First-principles data

compound & space group & system & functional & remark & ΔE$_{sub}$ [eV] \\
\hline
monoclinic Cu$_{2}$HgSnSe$_{2}$Te$_{2}$ & C2, monoclinic & Bi replacing Se (BiSe), sublattice concentration 1/8 & DFT-PBEsol & - & 1.21 \\
Magnéli phase Ti$_{8}$O$_{15}$ & - & N replacing O (NO) (site 14 of 15), sublattice concentration 1/30 & BLYP & doubtful: it includes the strain energy of another functional's geometry & 3.19 \\